Calculated properties

PBEsol predicts that tetragonal AuRbC₂ (space group P4/mmm) (-3% uniaxial strain along [001]) has an energy relative to the unstrained cell of 32.54 meV/atom and a uniaxial stress, positive in tension of -14.28 GPa.
r2SCAN gives monoclinic Cs₅H₃F₂ (space group C2/m) (+2.4% biaxial strain in the (001) plane) an energy relative to the unstrained cell of 2.930 meV/atom and a mean in-plane stress, positive in tension of 0.636 GPa.
r2SCAN+D3(BJ) predicts that 1T-platinum disulfide (space group P-3m1) (+3% biaxial strain in the (10-10) plane, other dimensions held) has an energy relative to the unstrained cell of 14.19 meV/atom and a mean in-plane stress, positive in tension of 3.820 GPa.
r2SCAN predicts that monoclinic ZrRb₂Cl₂Br₄ (space group C2/m) (+1% uniaxial strain along [010]) has an energy relative to the unstrained cell of 0.244 meV/atom and a uniaxial stress, positive in tension of 0.236 GPa.
EAM (force field) predicts that cubic AuMoZr₂ (space group Fm-3m) (+1% biaxial strain in the (001) plane) has an energy relative to the unstrained cell of 0.239 meV/atom and a mean in-plane stress, positive in tension of 0.224 GPa.
MACE-MPA-0+D3(BJ) (machine-learned potential) predicts that trigonal Ga₂InTeSe₂ (space group P3m1) (+1.2% biaxial strain in the (0001) plane) has an energy relative to the unstrained cell of 2.127 meV/atom and a mean in-plane stress, positive in tension of 0.998 GPa.
r2SCAN gives tetragonal InFrO₂ (space group I-42d) (-1% uniaxial strain along [100]) an energy relative to the unstrained cell of 0.425 meV/atom and a uniaxial stress, positive in tension of -0.612 GPa.
PBEsol predicts that tetragonal Mg₅S₂Te₃ (space group I-4m2) (+5.4% shear strain between [110] and [001]) has an energy relative to the unstrained cell of 4.641 meV/atom and a shear stress of 0.975 GPa.
GFN1-xTB (tight binding) predicts that InGa2N3 (space group I-4m2) (+1.5% uniaxial strain along [001]) has an energy relative to the unstrained cell of 0.798 meV/atom and a uniaxial stress, positive in tension of 1.184 GPa.
PET-MAD-S 1.6 (machine-learned potential) predicts that NaSrAlH6 (space group F-43m) (+1.5% shear strain between [001] and [110]) has an energy relative to the unstrained cell of 0.173 meV/atom and a shear stress of 0.405 GPa.
rigid-ion Morse (force field) gives tetragonal GeSiO₄ (space group I4₁md) (-1% uniaxial strain along [110]) an energy relative to the unstrained cell of 0.969 meV/atom and a uniaxial stress, positive in tension of -3.509 GPa.
rVV10 predicts that trigonal Bi₄SnS₇ (space group P-3m1) (-2.4% uniaxial strain along [11-20]) has an energy relative to the unstrained cell of 3.343 meV/atom and a uniaxial stress, positive in tension of -1.694 GPa.